HfZrIr2As2 (space group P-4m2) by HSE06 → energy of mixing from ZrIrAs and HfIrAs in the F-43m structure -1.125 meV/atom
HfZr₃Ir₄As₄ (space group P4̄3m) by r2SCAN0 → energy of mixing from ZrIrAs and HfIrAs in the F-43m structure -0.543 meV/atom